{"formula": "α-cristobalite SiO2(101) with 4.9 single silanols per nm²", "case": "band of the Hf-N stretch of NH2 bonded to Hf and N (mixed with the skeletal bend at NH bonded to Hf and N; one mode per cell) at the reacting site after the step O-HfCl3* + N2H4 → O-HfCl2(NHNH2)* + HCl (earlier: HfCl4 binds at O-H and loses Cl as HCl), 1.6 nm² cell", "xc": "r2SCAN+rVV10", "remark": "such values missed their lab check in r2SCAN+rVV10; the product may have lower forms; less sure, as it couples to atoms that were held", "harm. freq. [cm⁻¹]": 353, "harmonic wavenumber with deuterium substituted for hydrogen [cm⁻¹]": 332}
{"formula": "amorphous InGaZnO4 of low density (5.53 g/cm³)", "case": "O atom (bonded to 1 In, 1 Ga and 1 Zn; to 1 In, 1 Ga and 2 Zn without the defect; 2.33 Å from the defect) at an O vacancy holding one H (charge +1; as H on metal; the missing O was bonded to 1 In, 2 Ga and 1 Zn; nearest metals Ga at 1.7 Å, In at 2.5 Å, Ga at 2.6 Å, Zn at 2.7 Å and Ga at 3.4 Å)", "xc": "HSE06 on r2SCAN geometries", "remark": "such values missed their lab check; a learned potential made the glass", "¹⁷O QCC (C_Q) [MHz]": 6.44}